First-principles data

Within rev-vdW-DF2, the band of the antisymmetric C-H stretch of CH3 bonded to N (the higher in wavenumber of 2 such; 3 modes per cell) at the reacting site after the step N-H* + Hf(NMe2)4 → N-Hf(NMe2)3* + HNMe2 on β-Si$_3$N$_4$(0001) with 6.0 NH$_2$/nm² and 6.0 NH/nm² (cell area 1.5 nm²) (remark: the product may have lower forms) is found to have an average bond length for the stretching mode of 1.103 angstrom. The band of the Ge-H stretch of GeH bonded to three Si (one mode per cell) at the reacting site after the step SiH4(g) → SiH3* + H* (at neighbouring atoms of two dimers in one row (bare Ge and bare Ge)) on clean Si(001)-(2×1) surface (cell area 2.4 nm²) was studied in rev-vdW-DF2 (remark: the product may have lower forms), where its average bond length for the stretching mode equals 1.558 angstrom. The band of the Ru-C stretch of CH bonded to two C and Ru (mixed with the skeletal bend at Ru bonded to five C and two O; skeletal bend at CH bonded to two C and Ru; one mode per cell) at the reacting site after the step O-H* + Ru(EtCp)(dmpd) → O-Ru(EtCp)* + Hdmpd (dmpd = 2,4-dimethylpentadienyl) on low-cristobalite SiO$_2$(101) (single-silanol coverage: 4.9 nm⁻²) (cell area 1.6 nm²) was studied in r2SCAN+rVV10 (remark: the product may have lower forms), where its average bond length for the stretching mode equals 2.115 angstrom and its Cartesian interatomic force constant along the bond equals 8.7 eV/Å².